Calculated properties

Compound; Case; Method; Remark; Nearest-neighbor distance from the first layer to substrate N [Å]
pseudomorphic Mg film on the bare cubic TaN(100) surface; 2 monolayers; r²SCAN+rVV10; "includes a change of the substrate itself; a soft, vacancy-free slab, unlike the real crystal"; 2.43